With transition-state theory on r2SCAN+rVV10, we obtain for the reaction O-H* + Hf(NMe2)4 → O-Hf(NMe2)3* + HNMe2 (Hf(NMe2)4 = tetrakis(dimethylamido)hafnium) at a full inhibitor layer of HCOOH (bound by HCOOH + OH* → CHO2* + H2O; 4.1 per nm²), less one molecule per cell, on amorphous SiO2 with 4.1 OH per nm² (1.45 nm² cell, gas at 10 Pa) (remark: not checked against measurements; from a constrained structure, not a true saddle; one patch of a glass that a learned potential made; the slab has a lower form; with estimated vibrations) a log10 of the net rate per site in s⁻¹ at 150 °C, for this reaction in the absence of competing ones of 4.1, a log10 of the net rate per site in s⁻¹ at 250 °C, for this reaction in the absence of competing ones of 3.7 and a log10 of the net rate per site in s⁻¹ at 350 °C, for this reaction in the absence of competing ones of 2.5.